First-principles data

hydroxylated anatase TiO2(001) at a terminal OH coverage of 4.7 nm⁻², surface Ti atom (bonded to 5 O, and to O of the adsorbate; 1.6 Å below the adsorbate-free surface's top heavy atom) beside the adsorbed product of the step O-Ti(NMe2)3* + O3 → O-Ti(NMe2)2(NMeCH2-OOOH)* (earlier: Ti(NMe2)4 binds at O-H and loses NMe2 as HNMe2), coverage 0.78 per nm² by PBEsol ΔSCF on r2SCAN+rVV10 geometries (remark: its lab check passed, but had no case like this; the real surface's full reconstruction is left out; the product may have lower forms; less sure, as electrons probably drifted into a level that the hole pulls down; less sure for a transition metal in a compound) => Ti 2p3/2 chemical shift referenced to the substrate's own Ti 2p3/2 line 0.04 eV
bare TiN(100), surface Ti atom (bonded to 5 N, and to Cl of the adsorbate; 0.1 Å below the adsorbate-free surface's top heavy atom; one of 2 alike) beside the adsorbed product of the step TiCl3* → TiCl2* + Cl* (earlier: TiCl4 dissociates at its bond to Cl), coverage 0.86 per nm² by r2SCAN ΔSCF on r2SCAN+rVV10 geometries (remark: its lab check passed, but had no case like this; the product may have lower forms) => Ti 2p3/2 chemical shift referenced to the substrate's own Ti 2p3/2 line 0.12 eV, initial-state contribution to the Ti 2p3/2 core-level shift relative to the substrate peak 0.18 eV, core-hole screening contribution to the Ti 2p3/2 BE shift relative to the substrate signal -0.06 eV